- (2×1) reconstruction of clean Si(001), band of the twist of SiH2 bonded to C and Ge (mixed with the rock of CH3 bonded to Si; one mode per cell) at the reacting site after the step SiH3CH3(g) → SiH2CH3* + H* (at neighbouring atoms of two dimers in one row (bare Si and bare Ge)), 2.4 nm² cell: r2SCAN+rVV10 (remark: the product may have lower forms) share of the named motion in the band 75 %
- a-SiO₂ (4.1 OH/nm²), band of the rock of CH3 bonded to N (mixed with the antisymmetric N-C stretch of CH3 bonded to N; the 4th highest in wavenumber of 4 such; one mode per cell) at the reacting site before the step O-H* + O-SiMe2(NMe2)* → (O)2SiMe2* + HNMe2 (earlier: SiMe2(NMe2)2 binds at O-H and loses NMe2 as HNMe2), 1.5 nm² cell: r2SCAN+rVV10 (remark: one small patch, and a learned potential made the glass) share of the named motion in the band 64 %
- β-Si₃N₄(0001) with surface densities of 6.0 nm⁻² for NH₂ and 6.0 nm⁻² for NH, band of the scissor of NH2 bonded to Hf and Si (mixed with the scissor of NH2 bonded to Hf; 4 modes per cell) at the reacting site after the step N-HfCl3* + NH3 → N-HfCl2(NH2)* + HCl (earlier: HfCl4 binds at N-H and loses Cl as HCl), 1.5 nm² cell: r2SCAN+rVV10 (remark: the product may have lower forms) share of the named motion in the band 73 %
- hydroxylated α-Al2O3(0001), with 15.3 bridging OH per nm², band of the antisymmetric Hf-O stretch of O bonded to two Al and Hf (mixed with the skeletal bend at Al bonded to six O; one mode per cell) at the reacting site after the step O-H* + O-HfCl3* → (O)2HfCl2* + HCl (earlier: HfCl4 binds at O-H and loses Cl as HCl), 1.4 nm² cell: r2SCAN+rVV10 (remark: the product may have lower forms; less sure, as it couples to atoms that were held) share of the named motion in the band 51 %